DFT results

Crystal, Symmetry, Case, Functional, Remark, Spin-up minus spin-down electron count in the atom's Voronoi cell [electrons]
α-quartz SiO2, P3221, "As on Si's site next to Ge on Si's site, charge 0, spin 1/2, about C1 symmetry, nucleus: Si with 4 O at 1.61 to 1.62 Å, 3.18 Å from the atom with the most spin", PBEsol on HSE06 geometries, this charge is never the stable one, 0.006